DFT results

Experiment gives Li2ZnSnSe4 (Pc) a band gap of 2.0 eV (monoclinic). G0W0@PBE predicts that Li2ZnSnSe4 in Pc (on the r2SCAN structure) has a calculated smallest direct band-gap energy Eg,dir of 2.86 eV.